DFT results

Compound	Symmetry	Method	Remark	Bulk modulus divided by modulus of rigidity	P-wave velocity V$_{P}$ [km/s]	v$_{t}$ [km/s]	Mean sound velocity v$_{m}$ [km/s]	T$_{D}$ [K]	Minimum phonon thermal conductivity [W m-1 K-1]
thortveitite-type Ca$_{2}$As$_{2}$O$_{7}$	-	r2SCAN meta-GGA	-	2.28	6.25	3.29	3.68	450	1.2
AlScLa$_{2}$	P2$_{1}$/m	r2SCAN meta-GGA	metallic, and in good metals electrons carry most of the heat	1.83	3.76	2.11	2.35	229	0.48
NaCeS2	R-3m	r2SCAN meta-GGA	-	1.59	4.52	2.64	2.93	298	0.64
Al$_{4}$MgO$_{7}$	C2/c	r2SCAN meta-GGA	-	2.37	8.56	4.45	4.98	661	1.9
TaSrBa$_{2}$O$_{6}$	P2$_{1}$/c	r2SCAN meta-GGA	-	2.58	4.92	2.49	2.79	326	0.85
YFe6Ga6	Immm	r2SCAN meta-GGA	metallic, and in good metals electrons carry most of the heat	1.77	5.41	3.07	3.41	420	1.1
Ti2Pd9Sn	P4/mmm	r2SCAN meta-GGA	metallic, and in good metals electrons carry most of the heat	2.26	5.25	2.77	3.10	373	0.98
AuNiY	C2/m	r2SCAN meta-GGA	metallic, and in good metals electrons carry most of the heat	3.38	3.90	1.80	2.02	227	0.59